Simulation summary

HSE06 gives Mn(PO4)(OH) (P-1, #2) a sizes of the largest moments within atomic spheres (Mn) of 2.62 μB. HSE06 predicts that KCdBr2F (P21/m, #11) has a calculated band gap of 4.45 eV.